Computed values

Task: estimate the DFT (PBEsol) result for Cd4SSe2Te (#10).
Answer: compression modulus 69 GPa

Task: estimate the SevenNet-0 (machine-learned potential) result for AgGe2SiP4 (#42) (remark: doubtful: it relaxed to a cell whose proportions differ from the given one's by over 8%).
Answer: compression modulus 56 GPa

Task: estimate the DFT (PBEsol) result for Y3ZnIn2Al3 (#189).
Answer: compression modulus 75 GPa

Task: estimate the optPBE-vdW result for LiTiRuSb (#216).
Answer: compression modulus 135 GPa

Task: estimate the PET-OMat-S (machine-learned potential) result for MgSc2N (#194).
Answer: compression modulus 74 GPa

Task: estimate the HSE06 hybrid DFT result for Pb4CGe3 (#38).
Answer: compression modulus 27 GPa

Q: What does SevenNet-l3i5+D3(BJ) (machine-learned potential) give for CsRbSb2F8 (#5) (remark: doubtful: it relaxed to a cell whose proportions differ from the given one's by over 8%)?
A: The compression modulus is 14 GPa.

Task: estimate the DFT (PBEsol) result for Zr3Pb (Cmcm).
Answer: compression modulus 106 GPa